First-principles data

r²SCAN run on orthorhombic CaSc2ThO6 (Pmc21) finished: net magnetic moment = 0.00 μB/atom